1. tetragonal platinum(II) oxide, Cl in an interstitial position: DFT-r2SCAN volume change on inserting one Cl atom 23.5 Å^3, difference in total cell magnetic moment (with minus without one interstitial Cl atom) 0.00 μ_B